| crystal | symmetry | case | theory | remark | result |
|---|---|---|---|---|---|
| Zr3ZnO | Cmcm | (110) surface, 9.7 Å film | LDA | - | DOS near EF (about ±0.2 eV) 0.991 states/eV per atom |
| SrCa2Au | Pnma | (010)-oriented surface, 5.0 Å thick film | PBEsol | - | DOS near EF (about ±0.2 eV) 0.964 states/eV per atom |
| LaScP2 | - | slab model of the (11-20) surface, film thickness ~12 Å, plane indexed on the ordered lattice | PBEsol | - | DOS near EF (about ±0.2 eV) 0.277 states/eV per atom |
| Ni2AgSn | Ama2 | (100)-oriented surface, 8.8 Å thick film | PBEsol | - | DOS near EF (about ±0.2 eV) 0.732 states/eV per atom |
| SrZn3 | Pmmn | (100)-oriented surface, 6.4 Å thick film | HSE06 | - | DOS near EF (about ±0.2 eV) 0.438 states/eV per atom |
| SrPdAuSn2 | P4/nmm | - | HSEsol | - | DOS near EF (about ±0.2 eV) 0.345 states/eV per atom |
| Ag2ClF2 | Fddd | (001)-oriented surface, 9.5 Å thick film | r2SCAN+D3(BJ)-ATM | - | DOS near EF (about ±0.2 eV) 0.609 states/eV per atom |
| ZrTa8Nb2 | - | slab model of the (001) surface, thickness t ≈ 7 Å (ordered-cell indices), W substitution at the outermost Ta sites | HSE06 | - | DOS near EF (about ±0.2 eV) 0.738 states/eV per atom |
| Sc2SiSe | R-3m | (11-20) surface, 7.6 Å film | r2SCAN | - | DOS near EF (about ±0.2 eV) 0.306 states/eV per atom |
| AgCuAl | I4mm | - | PBEsol | - | DOS near EF (about ±0.2 eV) 0.225 states/eV per atom; Fermi velocity averaged over the Fermi surface 10.98 10⁵ m/s |
| PuCu2Si2 | I4/mmm | (100) surface, 5.9 Å film | r2SCAN | not the ground state | DOS near EF (about ±0.2 eV) 0.741 states/eV per atom; DOS spin polarization near EF 55.22 %; largest local magnetic moment (spin contribution) 5.186 μB |
| V4Pd | Fmmm | (100)-oriented surface, 9.2 Å thick film | HSEsol | - | DOS near EF (about ±0.2 eV) 0.774 states/eV per atom |